Simulation summary

Within HSE06, the (11-20) face of K2PbSnAs2 in P3m1, #156 (8.4 Å thick layer) is found to have an ionisation energy of 3.5 eV. The (11-20) face of Ti2GeN in R-3m, #166 (7.5 Å thick layer) was studied in r²SCAN+SOC, where its vacuum work function equals 3.4 eV. Within r²SCAN+rVV10, Ni6Cu3Sn2Sb in P-3m1, #164 is found to have a D(E) averaged from about 0.4 eV below to about 0.4 eV above EF of 0.519 states/eV per atom. The (100) face of ordered Cd0.8Hg0.2O in C2/m, #12 (4.8 Å thick layer) was studied in optPBE-vdW, where its electron affinity χ equals 4.7 eV.